Simulation summary

Ba2PCl (No. 166), under uniaxial strain of +4.5% in the [1-100] direction, other dimensions fixed / LDA (remark: doubtful) / mean electronic relative permittivity: 6.180 / long-wavelength refractive index (mean over directions): 2.486
MgCdSe2 (R3m) / PBE (remark: doubtful) / mean electronic relative permittivity: 5.922 / long-wavelength refractive index (mean over directions): 2.434